Q: What does LAK ΔSCF on r2SCAN geometries give for an O atom (neighbours Ga at 1.86 Å (which has 4 O), In at 2.11 Å (5 O), In at 2.22 Å (5 O); 3.56 Å from the defect) at an O vacancy holding one H (charge -1; as H on metal; the missing O was bonded to 4 In; nearest metals In at 1.9 Å, In at 2.0 Å, In at 2.3 Å, In at 2.3 Å and Ga at 3.5 Å) in amorphous In-Ga-Zn oxide (In:Ga:Zn = 3:1:2) (remark: not checked against measurements; a learned potential made the glass; metals trap two of the electrons, and in HSE06 such forms are almost never as stable as charge +1; without the cell's charged background, about 0.2 eV higher per unit of positive charge)?
A: The core-level O 1s binding-energy shift (relative to its element's mean in the defect-free film) is -0.37 eV.

Q: What does r2SCAN ΔSCF on HSE06 geometries give for an O atom (bonded to 4 Al at 1.76 to 2.28 Å; 6.3 Å into the amorphous Al2O3 from the interface) in a stack of Al2O3 on cation-terminated In0.5Ga0.5As(001) (remark: atoms' shifts narrowly missed their lab check; one small model of the interface; the alloy is an ordered stand-in)?
A: The core-level O 1s binding-energy shift (relative to the mean line inside the amorphous Al2O3) is -0.39 eV.

Q: What does LAK ΔSCF on r2SCAN geometries give for an O atom (neighbours Ga at 1.82 Å (which has 4 O), In at 2.15 Å (6 O), In at 2.18 Å (5 O)) in underdense amorphous InGaZnO4 of density 5.24 g/cm³ (defect-free, quenched sample 4) (remark: not checked against measurements; a learned potential made the glass)?
A: The core-level O 1s binding-energy shift (relative to its element's mean in the defect-free film) is -0.50 eV.

Task: estimate the r2SCAN ΔSCF result for an O atom (bonded to 1 Si at 1.63 Å and 2 Al at 1.78 to 2.00 Å; bonded to the added Si; 3.3 Å into the amorphous Al2O3 from the electrode's outer plane) at Si on Al's site (2.9 Å into the amorphous Al2O3 from the electrode's outer plane) in a stack of metal-insulator-metal stack (amorphous Al2O3, Mo(110) electrodes, O excess of 6.2 atoms/nm²) (remark: atoms' shifts narrowly missed their lab check; one small model of the interface; the stack has a lower, rebuilt form; includes a wider rearrangement of the stack).
Answer: core-level O 1s binding-energy shift (relative to the same atom without the defect) 1.96 eV

Task: estimate the PBEsol ΔSCF on HSE06 geometries result for an O atom (bonded to 2 Al at 1.69 to 1.73 Å with an angle of 153°; 5.3 Å into the amorphous Al2O3 from the interface) in a stack of amorphous ZrO2 on an amorphous Al2O3 substrate (remark: atoms' shifts narrowly missed their lab check; one small model of the interface; includes this model's interface dipole).
Answer: core-level O 1s binding-energy shift (relative to the mean line inside the amorphous ZrO2) -0.12 eV, initial-state part of the O 1s shift (relative to the mean line inside the amorphous ZrO2) -1.21 eV and final-state (screening) part of the O 1s shift (relative to the mean line inside the amorphous ZrO2) 1.09 eV

Task: estimate the r2SCAN ΔSCF result for an O atom (neighbours Ga at 1.88 Å (which has 4 O), In at 2.09 Å (5 O), In at 2.18 Å (6 O)) in amorphous phase of In-Ga-Zn-O with 2:2:1 cation stoichiometry (defect-free, quenched sample 1) (remark: not checked against measurements; a learned potential made the glass).
Answer: core-level O 1s binding-energy shift (relative to its element's mean in the defect-free film) 0.20 eV

Q: What does PBEsol ΔSCF on r2SCAN+rVV10 geometries give for an O atom (in C2F3O2; bonded to C, and to Si of the surface; one of 2 alike) of reacted CF3COOH (split into C2F3O2 (on Si) and H (on Si)) on clean Si(100)-p(2×2) with buckled dimers (coverage 0.85 per nm²) (remark: not checked against measurements; other products may be lower)?
A: The core-level O 1s binding-energy shift (relative to O bonded to C in gaseous CF3COOH) is -3.13 eV.

Q: What does r2SCAN ΔSCF give for an O atom (of a hydroxyl; neighbours Zn at 2.10 Å (which has 4 O), In at 2.28 Å (5 O), In at 2.36 Å (6 O); H at 0.998 Å; 1.0 Å from the defect) at interstitial H (charge +1; as a hydroxyl; nearest metals Zn at 2.5 Å, In at 2.6 Å, In at 2.7 Å, In at 3.1 Å and Ga at 3.2 Å) in amorphous phase of In-Ga-Zn-O with 5:1:6 cation stoichiometry (remark: a learned potential made the glass; without the cell's charged background, about 0.2 eV higher per unit of positive charge)?
A: The core-level O 1s binding-energy shift (relative to its element's mean in the defect-free film) is 1.15 eV.